DFT results

compound, method, remark, segregation energy relative to the same defect in bulk RuAl (negative = favourable) [eV]
vacancy-mediated diffusion of substitutional Mg paired with a vacancy on the Ru sublattice along the Σ3 (112)[1-10] symmetric tilt boundary of CsCl-type RuAl, r2SCAN, not checked against measurements, -0.95